With HSE06@PBE, we obtain for a sheet of SnCdSe2 (+3% uniaxial strain along a shortest lattice vector) (remark: doubtful) an ionization energy of 5.84 eV.

With LDA, we obtain for a two-dimensional structure of ZrHfS4 (uniaxial ε = +2.4% along the shortest lattice translation) an ionization energy of 6.59 eV.

With HSE06, we obtain for a two-dimensional structure of boron nitride (BN) an ionization energy of 6.62 eV.

With PBE+D3(BJ), we obtain for a two-dimensional structure of BiSbTe3 (+3.2% in-plane biaxial strain) an ionization energy of 5.31 eV.

With RPBE, we obtain for a two-dimensional structure of chromium silicon telluride (CrSiTe3) an ionization energy of 4.91 eV.

With PBEsol, we obtain for a sheet of GeSe (+1.5% biaxial strain in its plane) an ionization energy of 4.54 eV.

With LDA, we obtain for a two-dimensional structure of In2TeSe (remark: doubtful) an ionization energy of 5.74 eV.

With LDA, we obtain for a sheet of GeCrTe3 (+1.6% biaxial strain in its plane) an ionization energy of 5.26 eV.

With PBE, we obtain for a two-dimensional structure of GaInS2 (remark: doubtful) an ionization energy of 6.47 eV.

Calculations on a two-dimensional structure of Bi3SbTe6 (+3% in-plane biaxial strain) with r2SCAN yield an ionization energy of 5.55 eV.

With PBE, we obtain for a two-dimensional structure of NbOBrI (+0.75% in-plane biaxial strain) an ionization energy of 5.51 eV.

With SCAN, we obtain for a two-dimensional structure of Mo2WS6 (+2.4% in-plane biaxial strain) an ionization energy of 5.98 eV.